First-principles data

Crystal, System, Theory, Remark, Result
a Si dangling bond (backed by two Si and one O) near the interface of SiO2 on Si(001), "1.2 Å into the Si from interface 1, total charge 0, reaction: Si• + H2 → Si-H + H", r²SCAN + harmonic transition-state theory, "one path at one site in one model; the released atom ends up bonded, not free; only H's modes are counted; no tunnelling; the same calculation in HSE06 missed its lab check", "kinetic isotope effect on the forward rate, hydrogen over deuterium (at 125 °C) 5.1; kinetic isotope effect on the forward rate, hydrogen over deuterium (at 400 °C) 3.0; kinetic isotope effect on the reverse rate, hydrogen over deuterium (at 125 °C) 4.2; kinetic isotope effect on the reverse rate, hydrogen over deuterium (at 400 °C) 2.3"
a-SiO2/a-InGaZnO4 interface with a nearby oxygen vacancy, "2.2 Å into the amorphous InGaZnO4 from interface 1, total charge +1, reaction: H in the O vacancy → the vacancy + H on a nearby anion", r²SCAN + harmonic transition-state theory, one path at one site in one model; may include a change elsewhere in the stack; only H's modes are counted; no tunnelling; not checked against measurements, "kinetic isotope effect on the forward rate, hydrogen over deuterium (at 125 °C) 1.9; kinetic isotope effect on the forward rate, hydrogen over deuterium (at 400 °C) 1.6"
a Si dangling bond (backed by three C) near the interface of SiO2 on the polar faces of 4H-SiC (model 3), "0.6 Å into the 4H-SiC from interface 1, the Si face, (0001), of 4H-SiC against SiO2, total charge +1, reaction: Si-H + H on an anion → bare Si + H2", r²SCAN + harmonic transition-state theory, one path at one site in one model; the reactants have a lower arrangement; only H's modes are counted; no tunnelling; the same calculation in HSE06 missed its lab check, "kinetic isotope effect on the forward rate, hydrogen over deuterium (at 125 °C) 4.9; kinetic isotope effect on the forward rate, hydrogen over deuterium (at 400 °C) 2.7"
a-HfO2/a-In2O3 interface with a nearby oxygen vacancy, "2.0 Å into the amorphous HfO2 from interface 1, total charge +1, reaction: H in the O vacancy → the vacancy + H on a nearby anion", r²SCAN + harmonic transition-state theory, one path at one site in one model; only H's modes are counted; no tunnelling; not checked against measurements, "kinetic isotope effect on the forward rate, hydrogen over deuterium (at 125 °C) 1.9; kinetic isotope effect on the forward rate, hydrogen over deuterium (at 400 °C) 1.6"
Ge dangling bond backed by two Si and one Ge near the interface of SiO2 on relaxed Si0.5Ge0.5(001), "0.9 Å into the Si0.5Ge0.5 from interface 1, total charge 0, reaction: Ge• + H2O → Ge-OH + H", r²SCAN + harmonic transition-state theory, "one path at one site in one model; the released atom ends up bonded, not free; only H's modes are counted; no tunnelling; not checked against measurements", "kinetic isotope effect on the forward rate, hydrogen over deuterium (at 125 °C) 6.8; kinetic isotope effect on the forward rate, hydrogen over deuterium (at 400 °C) 3.2"
normal O site near the interface of an amorphous Al2O3 film on amorphous In3GaZn2O8, "1.4 Å into the amorphous Al2O3 from interface 2, total charge +1, reaction: O-H → H on another O, sought towards the channel's middle", r²SCAN + harmonic transition-state theory, "one path at one site in one model; may include a change elsewhere in the stack; only H's modes are counted, with one too many at the saddle; no tunnelling; not checked against measurements", "kinetic isotope effect on the forward rate, hydrogen over deuterium (at 125 °C) 2.0; kinetic isotope effect on the forward rate, hydrogen over deuterium (at 400 °C) 1.5; kinetic isotope effect on the reverse rate, hydrogen over deuterium (at 125 °C) 1.8; kinetic isotope effect on the reverse rate, hydrogen over deuterium (at 400 °C) 1.4"
SiO2 on Si0.75Ge0.25(001) pseudomorphic to Si, "Si dangling bond (backed by two Si and one Ge, a centre of the Pb family) near the interface, 0.9 Å into the Si0.75Ge0.25 from interface 1, total charge +1, reaction: Si-H + H on an anion → bare Si + H2", r²SCAN + harmonic transition-state theory, one path at one site in one model; the reactants have a lower arrangement; a lower spin state wasn't relaxed; only H's modes are counted; no tunnelling; the same calculation in HSE06 missed its lab check, "kinetic isotope effect on the forward rate, hydrogen over deuterium (at 125 °C) 3.2; kinetic isotope effect on the forward rate, hydrogen over deuterium (at 400 °C) 2.1"